DFT results

- freestanding (010)-oriented HfO2 thin film 6 cation layers thick, cut from the ferroelectric orthorhombic Pca2_1 phase, polar axis c, at +1.5% biaxial strain, bare: r²SCAN+rVV10 (remark: not checked against measurements; it may have no barrier to the lower form; only metastable) mean surface M–(μ_2-O) bond distance 1.97 Å, mean net Bader charge of surface O coordinated to 2 metal atoms -1.22 e, mean surface M–(μ_4-O) bond distance 2.23 Å, mean net Bader charge of surface O coordinated to 4 metal atoms -1.37 e
- isolated slab with 7 metal-atom layers built from bulk P21/c Hf0.5Zr0.5O2 in the (100) orientation, Hf and Zr in alternate planes, bare: r²SCAN+rVV10 (remark: not checked against measurements) mean bond distance from O to its 2 nearest-neighbor cations at the surface where the vacuum level is lower 2.04 Å, average Bader charge of O bonded to 2 cations at the surface with the lower vacuum level -1.27 e, mean bond distance from O to its 3 nearest-neighbor cations at the surface where the vacuum level is lower 2.08 Å, average Bader charge of O bonded to 3 cations at the surface with the lower vacuum level -1.30 e
- freestanding (100)-oriented ZrO2 thin film 6 cation layers thick, cut from the ferroelectric orthorhombic Pca2_1 phase, polar axis c, with 1 H2O taken up on each face per 26 Å² cell: r²SCAN+rVV10 (remark: not checked against measurements) mean surface M–(μ_2-O) bond distance 2.00 Å, mean net Bader charge of surface O coordinated to 2 metal atoms -1.24 e, mean surface M–(μ_3-O) bond distance 2.15 Å, mean net Bader charge of surface O coordinated to 3 metal atoms -1.36 e, mean surface M–(μ_2-OH) distance 2.17 Å, average net charge from Bader analysis of surface OH attached to 2 metal centers -0.68 e